Calculated properties

crystal  case  theory  CN_eff(Cl)  d_mean(Cl), bond length [Å]
polar orthorhombic (Pca21) ZrO2 with La on 3.12% of the cation sites and Cl on 1.56% of the anion sites  fully relaxed, single Zr31LaO63Cl SQS  r²SCAN+rVV10  3.1  2.502
tetragonal (P42/nmc) ZrO2 with Sc on 3.12% of the cation sites and Cl on 1.56% of the anion sites  stress-free, one quasi-random Zr31ScO63Cl cell  r²SCAN+rVV10  3.7  2.528